Calculated properties

crystal; symmetry; system; functional; remark; result
Mg4IrCu; I422; cadmium substitutional on magnesium, 1-in-32 replacement; r2SCAN meta-GGA; -; density of states within about 0.4 eV of the Fermi energy 0.263 states/eV per atom
ZrAu2Al; Fm-3m; -; r2SCAN+SOC; -; computed bandgap 0.00 eV
Ge; P42/mnm; neutral Ge vacancy (site 1 of 2), 48-atom cell, from the pure elements; r2SCAN0; doubtful: it includes the strain energy of another functional's geometry; formation energy E_f 4.13 eV
TiRuO3; P21/m; cadmium substitutional on titanium, 1-in-8 replacement; AM05+U; doubtful: a missing or small moment may come from starting with too little spin, or none; "total magnetization of the cell 0.000 μ_B; largest local magnetic moment (spin contribution) 0.002 μ_B"
IrRhZnAl(110) slab; F-43m; 10.5 Å thick film; optB88-vdW; -; density of states within about 0.2 eV of the Fermi energy 0.430 states/eV per atom
Sc3GaO(110) slab; Cmcm; 6.4 Å thick film; GAM; doubtful: it includes the strain energy of another functional's geometry; surface energy γ 1.63 J m-2
BeZnS2(11-20) slab; Cm; 5.4 Å thick film; CHGNet 0.3.0+D3(BJ) (machine-learned potential); -; surface energy γ 0.60 J m-2
AuCu; Pmma; cadmium substitutional on gold, 1-in-16 replacement; AM05; doubtful: it includes the strain energy of another functional's geometry; substitution energy E_sub 0.05 eV
Ba3MnN3(0001) slab; P63/m; 10.9 Å thick film; optPBE-vdW; -; magnetic moment 0.14 μB per atom
Pd6AuAg; P4/mmm; neutral palladium vacancy (next to 4 Ag and 8 Pd), vs. pure elements, 32 atoms/cell; HSE06 hybrid DFT; doubtful: it includes the strain energy of another functional's geometry; formation energy E_f 1.12 eV
Ba2CN2I2(010) slab; C2/m; 11.9 Å thick film; HSE06 hybrid DFT; doubtful: the cells may differ in a second way, such as a distortion that only some of them made, so their differences needn't come from the stated change; computed bandgap 4.14 eV
Cs2TiClBr5; I4mm; (100) surface, 3.7 Å film; DFT (PBEsol); -; conduction band minimum below the vacuum level 4.49 eV
ordered AlP0.8As0.2(010) slab; Cm; 3.9 Å thick film; HISS; -; IP 6.76 eV
post-titanite CaGe2O5; -; cadmium substitutional on calcium, 1-in-4 replacement; HSE06 hybrid DFT; -; "computed largest spacing between adjacent energy levels near the Fermi level 4.556 eV; computed gap between the highest occupied and lowest unoccupied levels 4.556 eV"
Mg4NiO5(100) slab; C2/m; 8.6 Å thick film; HISS; -; conduction band minimum below the vacuum level 3.54 eV
In4NPAs2; Pmm2; neutral phosphorus-on-arsenic antisite defect, supercell size: 32 atoms; M11; doubtful: the run may have ended in a false, metastable or unconverged electronic or spin state; computed gap between the highest occupied and lowest unoccupied levels 0.000 eV